First-principles data

Compound & System & Theory & Mean bond length from Pb to the ligand's O [Å] & Mean bond length from Pb to hydroxide [Å] & Mean bond length from Pb to water [Å] & Number of hydrogen bonds donated to the outer waters & Number of hydrogen bonds accepted from the outer waters \\
\hline
aqueous [Pb(NO₃)(OH)(H₂O)₃] complex & pentagonal pyramidal, singlet, ligand bound by 2 O; ligand, in any protonation state: nitrate & B3LYP-D4/C-PCM with 12 explicit outer waters & 2.892 & 2.268 & 2.632 & 6 & 6 \\